DFT results

DFT (r2SCAN) gives Au-site Ir ($\mathrm{Ir_{Au}}$) in β-Ti$_{3}$Au (space group Pm-3n) (1 of 8 replaced) a density of states within about 0.4 eV of the Fermi level of 1.047 states/eV per atom.
mBEEF gives a TaSiP(100) slab (space group P4/nmm) (t$_{film}$ = 8.5 Å) a computed band gap of 0.00 eV.
DFT-PBEsol gives a silver antimony sulfide(100) slab (space group Pnma) (t$_{film}$ = 12.4 Å) an ionization energy of 5.55 eV.
PBEsol+DMFT predicts that a RuInO$_{4}$(001) slab (space group P2/c) (t$_{film}$ = 7.8 Å) (remark: not the ground state) has a largest lasting moment of a d shell in the paramagnet of 2.360 μB and a largest instantaneous moment of a d shell of 2.675 μB.
SevenNet-0 (machine-learned potential) gives Ba$_{2}$AuCu (space group R3m) a shear modulus (Hill average) of 8.71 GPa, a Young's modulus (Hill average) of 23.52 GPa, an elastic constant C11 of 38.99 GPa, an elastic constant C12 of 25.44 GPa, an elastic constant C13 of 16.53 GPa and an elastic constant C33 of 42.14 GPa.
TASK predicts that Zr-site Sn ($\mathrm{Sn_{Zr}}$) (site 1 of 2) in Hf$_{3}$Zr$_{2}$Se$_{6}$Te$_{4}$ (space group P3m1) (1 of 6 replaced) has a density of states within about 0.4 eV of the Fermi level of 0.137 states/eV per atom.
rMS-RPBEl predicts that a Ca$_{3}$Pt$_{4}$Si$_{2}$(010) slab (space group C2/m) (t$_{film}$ = 4.2 Å) has a density of states within about 0.2 eV of the Fermi level of 0.461 states/eV per atom.
DFT (LDA) predicts that a neutral Ti-on-Bi antisite in Ti7Bi (space group I4/mmm) (32-atom cell, Bi-rich) (remark: doubtful: it includes the strain energy of another functional's geometry) has a formation energy of 1.15 eV.
hybrid DFT (HSE06) gives a neutral Ca-on-Zn antisite ($\mathrm{Ca_{Zn}}$) in CaMg$_{6}$Zn$_{6}$ (space group P6/mmm) (39-atom supercell, referenced to the pure elements) (remark: doubtful: it includes the strain energy of another functional's geometry) a formation energy of 1.70 eV.
GAM predicts that neutral H in an interstitial position ($\mathrm{H_{i}}$) in Zr$_{3}$AlO (space group Cmcm) (30-atom host supercell) has a density of states within about 0.4 eV of the Fermi level of 0.553 states/eV per atom.
hybrid DFT (HSE06) gives a Nb$_{2}$TiC$_{3}$(010) slab (space group C2/m) (t$_{film}$ = 9.3 Å) a work function of 3.80 eV.
EAM (force field) gives PtAg (space group Pmmn) a volume of 15.5 Å³ per atom.
WC predicts that the (100) surface of Pt2NiZn (space group I4/mmm) (7.8 Å film) has a magnetic moment of 0.22 μB per atom.
HSEsol predicts that a Mn$_{2}$Hg$_{5}$(100) slab (space group P4/mbm) (t$_{film}$ = 14.6 Å) has a density of states within about 0.2 eV of the Fermi level of 0.345 states/eV per atom, a spin polarisation near the Fermi level of -26.10 % and a largest spin moment on one atom of 4.519 μB.
hybrid DFT (HSE06) predicts that Ga substituting for Al in WZnAl2 (space group I4/mmm) (1 in 18) has a density of states within about 0.4 eV of the Fermi level of 0.054 states/eV per atom.
DFT (LDA) predicts that Pu$_{2}$Ni$_{2}$Sn (space group P4/mbm) (remark: not the ground state) has a magnetic moment of 2.03 μB per atom.
r2SCAN+D3(BJ)-ATM predicts that an AlBAs$_{2}$(100) slab (space group P-4m2) (t$_{film}$ = 9.1 Å) has an ionization energy of 4.80 eV.
hybrid DFT (HSE06) gives neutral Ar in an interstitial position ($\mathrm{Ar_{i}}$) in AGSe (space group P-4m2) (32-atom host supercell) a computed widest gap near the Fermi level of 0.952 eV and a computed gap between filled and empty levels of 0.952 eV. Measurements on undoped AgGaSe2 (chalcopyrite, I-42d) find a band gap of 1.8 eV (298 K).
SevenNet-0 (machine-learned potential) gives a neutral Rh-on-Pd antisite in RhPdO2 (space group R-3m) (28-atom cell, from the pure elements) a formation energy of 0.51 eV.
r2SCAN+rVV10 predicts that B-site Ge ($\mathrm{Ge_{B}}$) (next to 2 P and 2 Sb) in B$_{4}$P$_{2}$AsSb (space group Pmm2) (1 of 16 replaced) has a substitution energy of 2.53 eV.
DFT (r2SCAN) gives Sc$_{4}$Ru$_{3}$In (space group P4/mmm) a lattice constant a of 4.584 Å and a lattice constant c of 6.720 Å.
hybrid DFT (HSE06) gives FeNb$_{2}$Te$_{5}$S (space group Cm) a magnetic moment of 0.24 μB per atom.
hybrid DFT (HSE06) predicts that neutral interstitial K ($\mathrm{K_{i}}$) in K$_{2}$AuSb (space group Cmcm) (32-atom supercell, referenced to the pure elements) (remark: doubtful: it includes the strain energy of another functional's geometry) has a formation energy of 1.78 eV.
r2SCAN-L gives a neutral Cu-on-Ti antisite ($\mathrm{Cu_{Ti}}$) in Ti$_{2}$Cu$_{3}$Al$_{3}$ (space group Pmmm) (32-atom host supercell) a density of states within about 0.4 eV of the Fermi level of 0.666 states/eV per atom.
DFT (LDA) predicts that Fe2Co4InGa (space group P4/mmm) (remark: doubtful: it includes the strain energy of another functional's geometry) has an energy of mixing from FeCo2Ga and FeCo2In in the Fm-3m structure of 8.444 meV/atom.
HSE12 gives Pt$_{2}$Ga$_{2}$Al (space group P-3m1) a density of states within about 0.2 eV of the Fermi level of 0.146 states/eV per atom.
DFT-PBEsol predicts that a neutral vacancy on the In sublattice ($\mathrm{V_{In}}$) in Ta$_{3}$In$_{2}$Se$_{6}$ (space group C2) (33-atom host supercell) has a mean outward shift of the defect site's first shell of neighbours of -0.055 Å and a largest shift of a host atom of 0.158 Å.
r2SCAN+D3(BJ) predicts that Al2Se5 (space group Cc) has a volume of 25.1 Å³ per atom.
TPSS predicts that a BeHgZnTe$_{3}$(010) slab (space group Imm2) (t$_{film}$ = 8.5 Å) has an ionization energy of 4.96 eV.
DFT (r2SCAN) gives Ta$_{2}$NbW$_{3}$Al$_{2}$ (space group C2) a formation energy of -0.14 eV per atom.
DFT (r2SCAN) gives a RbMnVBr$_{6}$(11-20) slab (space group P312) (t$_{film}$ = 13.3 Å) (remark: doubtful: the reference from which the result counts may be unsound) a surface energy of 0.07 J/m².
hybrid DFT (HSE06) gives the (001) surface of SrPdIn (space group Pnma) (16.9 Å film) a density of states within about 0.2 eV of the Fermi level of 0.491 states/eV per atom.